DFT results

Li2MnFeO4 [P2], +0.75% uniaxial strain along [010] by PBEsol -> magnetic moment 0.00 Bohr magnetons per atom
V2O2ClBr, sheet, +0.8% biaxial strain in its plane by MACE-MPA-0 (machine-learned potential) -> E_strained − E_unstrained 1.235 meV per atom, avg. in-plane σ2D (tension > 0) 1.102 N/m